DFT results

detailed balance with unit sticking on r²SCAN+rVV10//rev-vdW-DF2 gives Ru(hfac)2(CO)2 adsorbed on Ru(0001) (hfac: hexafluoroacetylacetonate) (remark: the same calculation in rev-vdW-DF2 missed its lab check on binding energies) a log10 k_des(200 °C) in s⁻¹ of -27.0, a log10 k_des(300 °C) in s⁻¹ of -18.6 and a log10 k_des(400 °C) in s⁻¹ of -12.7. detailed balance with unit sticking on rev-vdW-DF2 predicts that CH2CCH2 on (110)-oriented tetragonal MoSi2 with a mixed Mo/Si terminating layer (remark: this method missed its lab check on binding energies) has a log10 k_des(200 °C) in s⁻¹ of -7.5, a log10 k_des(300 °C) in s⁻¹ of -3.0 and a log10 k_des(400 °C) in s⁻¹ of 0.1. detailed balance with unit sticking on r²SCAN+rVV10//rev-vdW-DF2 predicts that cyclo[CH2CH2CH2CHCH] adsorbed on Si-terminated C49-TiSi2(021) (axes a < c < b) (remark: the same calculation in rev-vdW-DF2 missed its lab check on binding energies) has a log10 k_des(200 °C) in s⁻¹ of 3.1, a log10 k_des(300 °C) in s⁻¹ of 5.7 and a log10 k_des(400 °C) in s⁻¹ of 7.4. detailed balance with unit sticking on r²SCAN+rVV10//rev-vdW-DF2 gives the AlI adsorbate on Mo(110) (remark: the same calculation in rev-vdW-DF2 missed its lab check on binding energies) a log10 k_des(200 °C) in s⁻¹ of -22.2, a log10 k_des(300 °C) in s⁻¹ of -15.6 and a log10 k_des(400 °C) in s⁻¹ of -10.9. detailed balance with unit sticking on RPBE//rev-vdW-DF2 gives Rh(hfac)(CO)2 adsorbed on Rh(211) (hfac: hexafluoroacetylacetonate) (remark: the same calculation in rev-vdW-DF2 missed its lab check on binding energies) a log10 k_des(200 °C) in s⁻¹ of 3.4, a log10 k_des(300 °C) in s⁻¹ of 5.9 and a log10 k_des(400 °C) in s⁻¹ of 7.7. detailed balance with unit sticking on RPBE//rev-vdW-DF2 gives AlI on the Al/Co-terminated (110) surface of CoAl (remark: the same calculation in rev-vdW-DF2 missed its lab check on binding energies) a log10 k_des(200 °C) in s⁻¹ of -11.3, a log10 k_des(300 °C) in s⁻¹ of -6.5 and a log10 k_des(400 °C) in s⁻¹ of -3.2. detailed balance with unit sticking on optB88-vdW//rev-vdW-DF2 gives MoF4 adspecies on the Si termination of Mo3Si(110) (remark: the same calculation in rev-vdW-DF2 missed its lab check on binding energies; a bond is so stretched that an adsorbate may be little more than its pieces) a log10 k_des(200 °C) in s⁻¹ of -15.9, a log10 k_des(300 °C) in s⁻¹ of -9.8 and a log10 k_des(400 °C) in s⁻¹ of -5.6. detailed balance with unit sticking on rev-vdW-DF2 predicts that NiAl(110) slab with Al/Ni termination carrying adsorbed Al(N(CH3)2)3 (remark: this method missed its lab check on binding energies) has a log10 k_des(200 °C) in s⁻¹ of -7.2, a log10 k_des(300 °C) in s⁻¹ of -2.6 and a log10 k_des(400 °C) in s⁻¹ of 0.6. detailed balance with unit sticking on RPBE//rev-vdW-DF2 predicts that the CH3CHO adsorbate on W(110) (remark: the same calculation in rev-vdW-DF2 missed its lab check on binding energies) has a log10 k_des(200 °C) in s⁻¹ of 5.2, a log10 k_des(300 °C) in s⁻¹ of 7.4 and a log10 k_des(400 °C) in s⁻¹ of 8.9. detailed balance with unit sticking on rev-vdW-DF2 gives SiCl2 on the Co/Si-terminated (110) surface of CoSi2 (remark: this method missed its lab check on binding energies) a log10 k_des(200 °C) in s⁻¹ of -5.4, a log10 k_des(300 °C) in s⁻¹ of -1.6 and a log10 k_des(400 °C) in s⁻¹ of 1.0. detailed balance with unit sticking on r²SCAN+rVV10//rev-vdW-DF2 predicts that CH4 adsorbed on Ni/Si-terminated NiSi(010) (axes b < a < c) (remark: the same calculation in rev-vdW-DF2 missed its lab check on binding energies) has a log10 k_des(200 °C) in s⁻¹ of 11.2, a log10 k_des(300 °C) in s⁻¹ of 11.3 and a log10 k_des(400 °C) in s⁻¹ of 11.3. detailed balance with unit sticking on r²SCAN+rVV10//rev-vdW-DF2 predicts that cyclo[C(CH2CH3)(SiCl3)CHCHCHCH]* on Si-terminated IrSi(011) (lattice axes b < a < c) (remark: the same calculation in rev-vdW-DF2 missed its lab check on binding energies) has a log10 k_des(200 °C) in s⁻¹ of -3.3, a log10 k_des(300 °C) in s⁻¹ of 0.8 and a log10 k_des(400 °C) in s⁻¹ of 3.6.